Calculated properties

hydroxylated α-Al2O3(0001) surface with 15.3 bridging OH groups per nm², band of the bend of OH bonded to two Al (the 2nd highest in wavenumber of 3 such; one mode per cell) at the reacting site after the step O-H* + O-Hf(OH)3* → (O)2Hf(OH)2* + H2O (earlier: HfCl4 binds at O-H and loses Cl as HCl, then H2O replaces the grafted group's Cl with OH, releasing HCl (three times)), cell area 1.4 nm² by GGA-PBEsol (remark: such values missed their lab check in r2SCAN+rVV10; the product may have lower forms) -> harmonic vibrational frequency 912 cm-1